DFT results

When a surface O atom (bonded to 2 Si, and to Si of the adsorbate; 0.7 Å below the adsorbate-free surface's top heavy atom) beside intact adsorbed Si(nPr)(OMe)3 on dried amorphous SiO2, with strained, exposed Si and 1.4 free OH per nm² (coverage 0.69 per nm²) is calculated with r2SCAN ΔSCF on r2SCAN+rVV10 geometries (remark: its lab check passed, but had no case like this; one small patch, and a learned potential made the glass; the surface is metastable, as it has a lower form), the BE(O 1s) relative to E<sub>vac</sub> of the surface prior to adsorption (single-line experimental calibration) is 538.36 eV, the O 1s binding energy shift relative to the substrate peak is 0.19 eV, the initial-state term of ΔE<sub>B</sub>(O 1s) relative to the substrate line is 0.55 eV and the O 1s core-level shift from the substrate line (final-state part only) is -0.36 eV.